First-principles data

clean InP(110), neutral Ga atom on In's site, 1.47 nm² cell
functional: ωB97M-V//r²SCAN+rVV10
remark: r2SCAN+rVV10 missed its lab check
segregation energy, 6th atomic layer → first (top) atomic layer (negative = favourable): -0.01 eV
subsurface segregation energy from layer 6 to layer 2, negative if favored: -0.02 eV
segregation energy from the sixth atomic layer to the third atomic layer, negative if favourable: -0.01 eV
E_seg, 6th → 4th layer (negative if favorable): -0.01 eV

clean AlAs (110), neutral S atom on As's site, lateral cell area of 1.36 nm²
functional: HSE06-D3(BJ)//r²SCAN+rVV10
remark: r2SCAN+rVV10 missed its lab check; its electronic state is in doubt; may include the trapping of the dopant's carrier
segregation energy, 6th atomic layer → first (top) atomic layer (negative = favourable): -0.91 eV
subsurface segregation energy from layer 6 to layer 2, negative if favored: -0.13 eV
segregation energy from the sixth atomic layer to the third atomic layer, negative if favourable: -0.31 eV
E_seg, 6th → 4th layer (negative if favorable): -0.25 eV

clean GaP (110), neutral Se atom on P's site, lateral cell area of 1.25 nm²
functional: RPBE//r²SCAN+rVV10
remark: r2SCAN+rVV10 missed its lab check; may include the trapping of the dopant's carrier
segregation energy, 6th atomic layer → first (top) atomic layer (negative = favourable): -1.02 eV
subsurface segregation energy from layer 6 to layer 2, negative if favored: -0.39 eV
segregation energy from the sixth atomic layer to the third atomic layer, negative if favourable: -0.36 eV
E_seg, 6th → 4th layer (negative if favorable): -0.24 eV

(110) face of germanium capped with hydrogen atoms, neutral Te atom on Ge's site, lateral cell area of 1.36 nm²
functional: HSE06-D3(BJ)//r²SCAN+rVV10
remark: r2SCAN+rVV10 missed its lab check
segregation energy, 6th atomic layer → first (top) atomic layer (negative = favourable): -1.36 eV
segregation energy from the sixth atomic layer to the third atomic layer, negative if favourable: 0.02 eV
E_seg, 6th → 4th layer (negative if favorable): -0.01 eV
E_seg, layer 6 → top layer, with loss of that site's H as ½ H2 (negative for favourable segregation): -1.77 eV